compound; system; method; remark; In 1s binding energy shift in the initial-state approximation, relative to the In mean in the pristine film [eV]; In 1s BE shift (initial state only, same atom, defective minus pristine) [eV]
amorphous InGaZnO4 of low density (5.53 g/cm³); "In atom (with a share of the trapped electrons; neighbours O at 2.02, 2.21 and 2.32 Å; nearest metal Zn at 2.43 Å; 2.98 Å from the defect) at an O vacancy holding one H (charge -1; as H on metal; the missing O was bonded to 3 In and 1 Ga; nearest metals Ga at 1.9 Å, In at 2.6 Å, In at 2.7 Å, In at 3.1 Å and Ga at 3.2 Å)"; r2SCAN meta-GGA; "not checked against measurements; a learned potential made the glass; metals trap two of the electrons, and in HSE06 such forms are almost never as stable as charge +1; includes a lasting rearrangement of the glass; without the cell's charged background, about 0.2 eV higher per unit of positive charge; with the core hole its sign may differ"; 0.18; 0.28